* calcium iron fluoride CaFeF6 (P-1), element: Li: r2SCAN+U mean binding energy of lithium atoms occupying interstitial voids 6.31 eV/atom, average Li intercalation voltage 6.31 V, ΔV/V0 on Li insertion 7.0 %, incorporated Li content x (atoms/f.u.) 1, E_hull of the Li-filled phase (that phase excluded from the hull) 29 meV atom⁻¹